{"formula": "tetragonal LaPtAlSi₂", "sg": "I4mm", "xc": "DFT-r2SCAN", "reflectivity for light of wavelength 450 nm [%]": 51, "reflectivity for light of wavelength 550 nm [%]": 55, "reflectivity for light of wavelength 633 nm [%]": 56, "reflectivity for light of wavelength 650 nm [%]": 57}